Calculations on tetragonal Zr2CoNi3Si4 (P-4m2, #115) with r²SCAN yield a plasma frequency of 3.08 eV, a rms Fermi velocity of 4.14 ×10⁵ m/s, a resistivity times mean free path of 23.3 ×10⁻¹⁶ Ω m², a lowest plasma frequency of 2.76 eV, a highest plasma frequency of 3.23 eV and a resistivity times mean free path along best axis of 21.8 ×10⁻¹⁶ Ω m².